DFT results

compound	symmetry	system	functional	remark	work function [eV]
Fe3B4	Immm	(010) surface, 7.4 Å film	GAM	doubtful	5.05
(110) tetragonal MnFeCoPd surface	P4mm	5.8 Å thin film	PBEsol	-	4.76
Fe4Zn3	I4/mmm	(101) surface, 8.6 Å film	PBEsol	-	4.04
(110) cubic Y₂RuNi surface	Fm3̄m	7.1 Å thin film	r2SCAN+rVV10	-	3.72